H/Si0.5Ge0.5(100)-(2×1) at a coverage of one H on each dimer atom, etch step (*Ge)(*GeH)(*Si)Si(OH) + H2O(g) + H2O(g) → (*Ge)(*Si)Si(OH)2 + *GeH2 + H2O(g) (H2O breaking the Si-Ge dimer bond, with a second H2O as the proton's relay), central Si, starting bonds to O/Si/Ge/Ge = 1.66/2.36/2.40/2.46 Å, dissociation of the 2.46 Å bond, 1.22 nm² per cell / r2SCAN+rVV10 (remark: its k-points omit Γ, so the gap may be too wide; one random arrangement of the alloy) / E_HOMO − E_vac of the slab before reaction -4.92 eV / slab LUMO energy vs. vacuum before the reaction step -3.29 eV / highest occupied orbital energy ε_HOMO of the slab relative to E_vac (post-step, any volatile product removed) -4.97 eV / lowest unoccupied energy level of the slab relative to vacuum after the reaction step and removal of any gaseous product -3.26 eV
α-cristobalite SiO2(101) with a single-silanol density of 4.9 nm⁻², reaction O-Al(OH)(OiPr)* + H2O → O-Al(OH)2* + iPrOH (co-reactant's ligand exchange; following O-H* + AlMe2(OiPr) → O-AlMe(OiPr)* + CH4 and then O-AlMe(OiPr)* + H2O → O-Al(OH)(OiPr)* + CH4; the grafted Al is bonded to one O and one OH of the surface), lateral cell size 1.63 nm² / r2SCAN+rVV10 / position of the slab's highest filled level on the vacuum scale following the reaction and release of any volatile product -7.43 eV / slab LUMO energy relative to vacuum after the reaction step (any gaseous product removed) -1.52 eV / change in outward dipole moment per cell from the pre-reaction to the post-reaction surface (any gaseous product removed) -0.12 e Å
hydroxylated α-Al2O3(0001), with 15.3 bridging OH per nm², reaction O-TaCl4* + H2O → O-TaCl3(OH)* + HCl (co-reactant's ligand exchange; following O-H* + TaCl5 → O-TaCl4* + HCl; the grafted Ta is bonded to one O and two OH of the surface), 1.37 nm² cell / r2SCAN+rVV10 / position of the slab's highest filled level on the vacuum scale following the reaction and release of any volatile product -7.02 eV / slab LUMO energy relative to vacuum after the reaction step (any gaseous product removed) -3.35 eV / change in outward dipole moment per cell from the pre-reaction to the post-reaction surface (any gaseous product removed) 0.14 e Å
β-Si3N4(0001) slab with 6.0 NH2 and 6.0 NH surface sites per nm², reaction N-H* + PO(OMe)3 → N-PO(OMe)2* + MeOH (first ligand exchange), lateral cell size 1.50 nm² / r2SCAN+rVV10 / position of the slab's highest filled level on the vacuum scale following the reaction and release of any volatile product -4.28 eV / slab LUMO energy relative to vacuum after the reaction step (any gaseous product removed) -0.47 eV / change in outward dipole moment per cell from the pre-reaction to the post-reaction surface (any gaseous product removed) -0.03 e Å